First-principles data

[DFT (PBEsol)] K2Na3Ag3Se4 (Cm), +2% biaxial strain in the (001) plane: conduction-band effective mass = 0.24 m0
[DFT (PBEsol)] ordered In1.5Al0.5O3 (R3), -0.8% biaxial strain in the (0001) plane: conduction-band effective mass = 0.21 m0
[GW (G0W0@PBE)] Ba1 Br2 Na4 S2 (P4/mmm), on the lattice of Na4BaS2I2: computed minimum direct energy gap = 3.763 eV
[PET-OMat-S (machine-learned potential)] Al3 Ru3 Ta2 (Pmmm): VRH shear modulus G = 55.69 GPa, modulus of elasticity (Hill average) = 152.2 GPa, Poisson's ratio (Hill) = 0.367, longitudinal acoustic velocity (polycrystalline average) = 5.090 km/s, polycrystalline shear wave velocity = 2.336 km/s, Debye temperature from elastic constants = 316.5 K
[WC] Mo1 S2, freestanding sheet (remark: without LO-TO splitting): highest Γ-point phonon frequency = 470 1/cm
[PET-MAD-S 1.6 (machine-learned potential)] Ag1 Cr2 K3 O8 (P-3m1), +3.38% shear strain between [0001] and [1-100]: energy relative to the unstrained structure = 0.651 meV/atom, shear stress = 0.369 GPa
[HSE06+D3(BJ)] Bi1 Cs3 (Fm-3m): computed minimum direct energy gap = 1.177 eV
[DFT (PBE)] Br6 Ge1 K2 (P21/c): E_form = -1.17 eV atom⁻¹